Calculated properties

PBE run on SnGeSiN₄ in Pm, +2% biaxial strain in the (001) plane (remark: doubtful) finished: harmonic mean of the directional hole effective masses = 2.142 m0, strain-induced change in total energy = 8.607 meV/atom
PBEsol run on Mg₂AsI in R3m, -3% biaxial strain in the (0001) plane finished: strain-induced change in total energy = 15.64 meV/atom, average in-plane normal stress (+ tensile, − compressive) = -2.783 GPa
PBEsol run on Ga₂Al₂Sb₃P in P3m1, +3% biaxial strain in the (0001) plane finished: V/N = 28 A^3/atom
non-SCC DFTB (tight binding) run on beta-quartz SiO₂, -0.75% uniaxial strain along [1-100] finished: strain-induced change in total energy = 0.279 meV/atom, uniaxial stress (tension positive) = -0.915 GPa
r2SCAN run on Fe₂Sb in P4/nmm finished: V/N = 16 A^3/atom
GFN1-xTB (tight binding) run on NbW₂MoSe₈ in Pmm2 (remark: doubtful: the average over energy may be far from the value at the Fermi level itself, and can even change the other way) finished: DOS near EF (about ±0.4 eV) = 0.300 states/eV per atom
PBE run on ZrCoH₃ in Cmcm finished: DOS near EF (about ±0.2 eV) = 0.380 states/eV per atom, spin polarization P close to the Fermi level = 4.75 %, max. atomic spin moment ms = 0.611 Bohr magnetons
WC run on Na₂Mn₃VO₈ in R-3m finished: DOS near EF (about ±0.4 eV) = 0.481 states/eV per atom, spin polarization P close to the Fermi level = 9.73 %, max. atomic spin moment ms = 2.803 Bohr magnetons